Computed values

r²SCAN predicts that NH4AlGeO4 (No. 33) has a density of states effective mass of holes mdh of 4.88 m_e, a minimum interband spacing to the next-higher band over near-edge electron states of 1.43 eV, a lightest principal electron mass of 0.45 m_e, an energy separation to the next conduction band at the CBM of 1.96 eV, a lowest hole effective mass in any crystal direction of 5.34 m_e and an effective hole mass mh* along the direction of largest mass of 7.76 m_e. r²SCAN predicts that MgZn4InAlO8 (Pm) has a density of states effective mass of holes mdh of 2.71 m_e, a heaviest principal electron mass of 0.47 m_e, an energy separation to the next conduction band at the CBM of 1.11 eV and a lowest hole effective mass in any crystal direction of 1.22 m_e.